Computed values

V at the Mo(110)/β-Si3N4(0001) coincidence interface, 1 solute per 1.05 nm², 15:2 surface unit cell match, twist angle 19.5°, Si3N4 strain 3.6% and 1.5% by GGA-PBEsol (remark: not checked against measurements; an idealized interface, with no sites tried inside the Si3N4) => segregation energy from a substitutional site in bulk Mo (negative if bound) (most stable site) -0.25 eV
As at the Σ5 (310)[001] symmetric tilt grain boundary in bcc Mo, substituting for Mo 1.2 Å from the boundary plane, one solute atom per 0.78 nm² by r²SCAN (remark: this method missed its lab check) => segregation energy from a substitutional site in bulk Mo (negative if bound) -1.01 eV
Ag-decorated Mo(110)–bcc Ta(110) coincidence interface, A = 0.63 nm² per solute, coincidence lattice of 9:8 surface meshes, azimuthal rotation 19.5°, Ta strained by 1.1% and 1.1% by r²SCAN (remark: not checked against measurements; an idealized interface, with no sites tried inside the Ta; an atom of the conductor has entered the other material) => segregation energy from a substitutional site in bulk Mo (negative if bound) (most stable site) -0.60 eV
Cr at the Mo/TiN coincidence phase boundary, (110) plane of Mo against the Ti-terminated (111) plane of TiN, 1 solute per 0.98 nm², 14:13 surface unit cell match, twist angle 0.8°, TiN strain 0.2% and -2.7% by RPBE (remark: not checked against measurements; an idealized interface, with no sites tried inside the TiN) => segregation energy from a substitutional site in bulk Mo (negative if bound) (most stable site) 0.01 eV
Y at the Mo/α-Al2O3 coincidence phase boundary, (110) plane of Mo against the Al-terminated (0001) plane of α-Al2O3, substituting for Mo 0.6 Å from the interface plane, towards the Al2O3, one solute atom per 0.77 nm², matched at 11:4 surface cells, rotated by 7.1°, Al2O3 strained by 2.4% and -3.9% by r²SCAN (remark: not checked against measurements; an idealized interface, with no sites tried inside the Al2O3; the cell's two interfaces act on each other across the thin layer) => segregation energy from a substitutional site in bulk Mo (negative if bound) -3.22 eV
vanadium at the coincidence-lattice interface of molybdenum (110) with the oxygen-terminated (0001) face of α-quartz SiO2, 1 solute per 1.19 nm², 17:6 surface unit cell match, twist angle 4.7°, SiO2 strain -0.9% and -4.3% by GGA-PBEsol (remark: not checked against measurements; an idealized interface, with no sites tried inside the SiO2; the partner has distorted) => segregation energy from a substitutional site in bulk Mo (negative if bound) (most stable site) -0.55 eV
zinc at the coincidence-lattice interface between Mo(110) and the Si-terminated (111) face of cubic 3C-SiC, Mo-site substitutional solute 3.1 Å off the interface plane, 1 solute per 0.84 nm², 6:5 surface-cell ratio, 19.5° in-plane rotation, SiC under 2.3% and 0.2% strain by r²SCAN (remark: not checked against measurements; an idealized interface, with no sites tried inside the SiC) => segregation energy from a substitutional site in bulk Mo (negative if bound) -0.03 eV